Simulation summary

Within r2SCAN meta-GGA, Sr2TiGeO6 (space group No. 123) is found to have a calculated direct band gap of 2.74 eV.
Y11Ga20CrO48 (space group No. 5) was studied in r2SCANh, where its calculated direct band gap equals 3.86 eV, its crystal density equals 5.79 g/cc and its decomposition energy ΔE_d (compound minus competing phases) equals 23 meV/atom.